Calculated properties

Within r²SCAN+rVV10, H2O adsorbed on a full inhibitor layer of hexamethyldisilazane (bound by SiMe3(NHSiMe3) → Si2C6H18N* + ½ H2; 1.9 per nm²) on clean Ru(0001) surface (1.57 nm² cell) is found to have a shortest distance from the molecule's O to the surface's Ru of 2.23 angstrom, a shortest distance from the molecule's H to the surface's N of 1.71 angstrom, a largest relative O–H bond length change (elongation) in the adsorbed molecule of 5 % and a total Bader charge of the adsorbed molecule of -0.02 e.